First-principles data

amorphous mixed oxide of indium, gallium and zinc in the atomic proportions 1:1:4, O atom (of a hydroxyl; neighbours Ga at 1.94 Å (which has 5 O), Zn at 2.03 Å (4 O); H at 0.968 Å; 0.97 Å from the defect) at interstitial H (charge +1; as a hydroxyl; nearest metals Ga at 2.5 Å, Zn at 2.5 Å, Zn at 2.6 Å, Zn at 2.7 Å and In at 2.8 Å), 1 eV broadening, energy scale calibrated to ZnO's measured peak | LAK with a full core hole on r2SCAN geometries (remark: not checked against measurements; a learned potential made the glass) | O K-edge absorption intensity at the top of peak 1 of 5 (as a cross section) 0.91 Mb | O K-edge XANES peak height (absolute cross section, 2nd of 5 peaks) 0.97 Mb | O K-edge XAS peak height (absolute cross section, 3rd of 5 peaks) 1.14 Mb | σ_abs at the 4th of 5 O K-edge maxima 0.68 Mb | σ_abs at the 5th of 5 O K-edge maxima 0.57 Mb
chlorine substituting for oxygen in amorphous gallium zinc oxide with Ga:Zn = 1:5, at an O site originally bonded to Ga at 1.80 Å, Ga at 1.82 Å, Zn at 1.96 Å | r²SCAN (remark: a learned potential made the glass; not checked against measurements; one site in one model; the ion has left its site, so it's more like an interstitial near a neutral vacancy; includes a lasting rearrangement of the glass) | (+/-) defect level below the bottom of the conduction band -0.11 eV
isolated system of one neutral iron atom and one neutral nickel atom, lowest electronic state found, head-on collision, by centre-of-mass energy | scalar-relativistic MP2 (remark: not checked against measurements; less sure, as one determinant describes the pair poorly; far from CCSD(T), as second order isn't enough) | classical turning point at 1 eV 1.561 Å | classical turning point at 3 eV 1.485 Å
InGaZnO₄ (amorphous), In atom (neighbours O at 2.02, 2.05, 2.08, 2.32 and 2.33 Å; nearest metal Ga at 3.13 Å; 5.38 Å from the defect) at an O vacancy (charge +1; the missing O was bonded to 1 Ga and 2 Zn; nearest metals Zn at 1.8 Å, Zn at 2.6 Å, Ga at 3.5 Å, Zn at 3.6 Å and Zn at 3.6 Å) | HSE06 on r2SCAN geometries (remark: not checked against measurements; a learned potential made the glass; it may ionize in a larger cell; this method's Ga and In couplings were 30 to 70% too small in two measured radicals; the isotropic part lacks core polarization; this form is never the stable one in HSE06) | A_iso(¹¹⁵In) 37.7 MHz | principal ¹¹⁵In hyperfine coupling constant of least magnitude 37.1 MHz | ¹¹⁵In hyperfine interaction along the principal axis of second-strongest coupling 37.2 MHz | largest-magnitude eigenvalue of the In-115 hyperfine matrix 38.7 MHz
diamond cubic Si, Ge-H pair (Ge_Si–Hᵢ), net spin 1 μB at charge 0 and 0 μB at charge -1, in a metastable form at charge 0 | HSE06 (remark: one charge is never the lowest (negative U); such values missed their lab check) | E(q = 0, R_eq of q = -1) − E(q = 0, R_eq of q = 0) 0.13 eV | Huang–Rhys factor S for relaxation in charge state 0 from the geometry of charge state -1 6.9 | effective phonon energy ħΩ in charge state 0, along the 0/-1 configuration coordinate 18 meV | E(q = -1, R_eq of q = 0) − E(q = -1, R_eq of q = -1) 0.15 eV | Huang–Rhys factor S for relaxation in charge state -1 from the geometry of charge state 0 7.6 | effective phonon energy ħΩ in charge state -1, along the 0/-1 configuration coordinate 19 meV
zinc-blende InP, P vacancy, net spin 0 μB at charge +1 and 1 μB at charge 0 | DD-r2SCAN + one-dimensional multiphonon theory with HSE06 coupling (remark: one charge is never the lowest (negative U); other routes probably dominate; such values missed their lab check badly, and real capture can be far faster) | direct non-radiative multiphonon capture cross-section for electrons at room temperature, defect initially in charge state +1 1.9e-14 cm²
Si₀.₅Ge₀.₅(100)-p(2×2) (bare surface, buckled dimers), AsH3 adsorbed, 1.22 nm² cell | transition-state theory on optB88-vdW//r2SCAN+rVV10 (remark: not checked against measurements; one random arrangement of the alloy) | Arrhenius activation energy E_a,des for desorption of the intact molecule, T = 250 °C 0.68 eV | decadic logarithm of the molecular desorption rate constant in s⁻¹ at 150 °C 7.5 | decadic logarithm of the molecular desorption rate constant in s⁻¹ at 250 °C 9.0 | decadic logarithm of the molecular desorption rate constant in s⁻¹ at 350 °C 10.1 | decadic logarithm of the molecular desorption rate constant in s⁻¹ at 450 °C 10.8
Nb (Im3̄m), W–vacancy pair (W_Nb–V_Nb), in the lowest form on its migration path | r²SCAN (remark: a rival form or path lies close; the same calculation in PBEsol missed its lab check) | trace of the relaxation volume tensor -10.1 Å3
threefold-coordinated Si atom with one dangling bond and three O neighbours, near the interface between SiO₂ and Si₀.₇₅Ge₀.₂₅(001) strained to the Si lattice, 3.6 Å into the amorphous SiO2 from interface 2, total charge 0, reaction: Si• + HF → Si-F + H | r²SCAN (remark: one path at one site in one model; the released atom ends up bonded, not free; not checked against measurements) | activation barrier in the forward direction 1.00 eV
gas-phase reaction Hf(N(CH3)2)4 → Hf(CH3NCH2)(N(CH3)2)2 + HN(CH3)2 | r2SCAN-D4//PBE0-D3(BJ) (remark: not checked against measurements) | ΔH_298K of reaction 251.8 kJ/mol
conversion of aqueous [Au(H₂O)₂]⁺ and C₂H₂N₃⁻ into dissolved [Au(C₂H₃N₃)(OH)] plus H₂O, ligand, in any protonation state: 1,2,4-triazole | PBE0-D3(BJ)/SMD//B3LYP-D4 with 12 explicit outer waters (remark: the same calculation in ωB97M-V/SMD missed its lab check; the method's mean absolute error on like measurements is 2.2 log units) | log10 of the stability constant at 25 °C 13.2
HfF₄(100) surface, reaction Hf* + CO(g) → Hf(CO)* at a top Hf atom (originally bonded to 6 F), 1.52 nm² cell | ωB97M-V//r2SCAN+rVV10 (remark: not checked against measurements) | ΔE_rxn for the ligand-uptake step -0.49 eV
bare Ru(0001), reaction HfCl4 → HfCl3* + Cl* at a full inhibitor layer of (dimethylamino)trimethylsilane (bound by SiMe3(NMe2) → SiC5H14N* + ½ H2; 1.9 per nm²), less one molecule per cell,, 1.57 nm² cell, gas at 10 Pa | transition-state theory on rev-vdW-DF2//r2SCAN+rVV10 (remark: not checked against measurements; with estimated vibrations) | k_B T² d ln k/dT for the reaction from the adsorbed state at 250 °C 0.72 eV | log10[k(250 °C)/s⁻¹] for the adsorbed precursor state reacting 6.2 | log10 of the backward rate constant (s⁻¹) at 250 °C 8.3 | base-10 logarithm of the per-site forward rate in s⁻¹ at 250 °C, assuming no reverse reaction 4.1
amorphous TiO2, reaction Ti-O + H2 → Ti-H + H-O of one molecule with one Ti-O bond, at one 1.83 Å bond picked for a low transition state, with the attacked Ti bonded to 6 O, and the leaving O to 2 Ti at an angle of 146° to the bond | PBE0-D3(BJ) on r2SCAN+rVV10 geometries (remark: a learned potential made the glass) | theoretical gamma-point energy gap of the simulation cell before exposure to the molecule 4.96 eV | theoretical zone-centre energy gap of the cell before the neighbouring molecule reacts 4.94 eV
amorphous indium-gallium oxide (1:2 In:Ga), In atom (bonded to 6 O; 3.03 Å from the defect) at an O vacancy holding one H (charge -1; as H on metal; the missing O was bonded to 2 In and 1 Ga; nearest metals Ga at 1.5 Å, In at 2.0 Å, In at 2.4 Å, Ga at 3.0 Å and Ga at 3.4 Å) | LAK on r2SCAN geometries (remark: such values missed their lab check, which had only other elements; a learned potential made the glass; metals trap two of the electrons, and in HSE06 such forms are almost never as stable as charge +1) | indium-115 quadrupolar coupling C_Q 152 MHz
B3 AlSb, Ge substituting for Al, charge +1, no free-carrier scattering, 1e20 defects/cm³, 300 K, relaxation-time approximation | PBEsol (partly with r2SCAN force constants) + T-matrix and Boltzmann transport (remark: the same calculation in r2SCAN missed its lab check on dopants that give free carriers; the defect's scattering is probably a little low) | frequency below which phonons carry 50% of the heat 1.2 THz | MFP below which phonons contribute 50% of the lattice thermal conductivity 450 nm